First-principles data

r2SCAN predicts that the (110) facet of Zn2ScLa (P4/mmm) (9.7 Å thick) has a work function Φ of 3.33 eV.

PBEsol predicts that the (001) facet of IrSc2O6 (P42/mnm) (18.7 Å thick) has a work function Φ of 3.84 eV.

r2SCAN+D3(BJ) predicts that a 2D slab of IrHgCl6 (C2) (thickness of 2 layers) has a work function Φ of 7.10 eV.

r2SCAN-L gives a 2D slab of NiIrSe4 (C2/m) (thickness of 3 layers) a work function Φ of 5.38 eV.